First-principles data

We ran r²SCAN on HSE06 geometries on a nearest-neighbor Ga_Al–Mg_Al pair in theta-Al2O3 (charge +1, spin 1, on the Al site with 4 O at a mean 1.77 Å and the Al site with 6 O at a mean 1.93 Å, about C1 symmetry) and found that its total spin population on the Al atoms is -0.04 electrons, its total spin population on the Ga atoms is 0.00 electrons, its total spin population on the Mg atoms is -0.01 electrons and its total spin population on the O atoms is 2.05 electrons.
When the Li_Al defect in w-AlN (spin-3/2 defect with charge +1 in a roughly C_3v configuration) is calculated with HSE06 hybrid DFT, the total spin population on the Al atoms is 0.00 electrons, the total spin population on the Li atoms is 0.13 electrons and the total spin population on the N atoms is 2.87 electrons.